DFT results

According to a mean-field microkinetic model on optB88-vdW//rev-vdW-DF2 (worse than guessing on published processes), thermal ALD of NbSi2 on Si-terminated NbSi2(10-12) from NbCl5, then SiCl4, then H2 (doses: 10 Pa for 2 s then 100 Pa for 10 s then 100 Pa for 10 s, with 5 s purges) (remark: this model missed its lab check; some by-products' volatility is assumed; saturation is unsure, as dense layers rebuild the surface; etching; that may be false, as this functional puts deposition too far uphill; the amount may depend on the film's assumed reach) has a net Nb growth per cycle at 200 °C of -2.5 atoms/nm², a net Si growth per cycle at 200 °C of -4.9 atoms/nm², a net Nb growth per cycle at 300 °C of -5.0 atoms/nm², a net Si growth per cycle at 300 °C of -10 atoms/nm², a net Nb growth per cycle at 400 °C of -5.0 atoms/nm² and a net Si growth per cycle at 400 °C of -10 atoms/nm².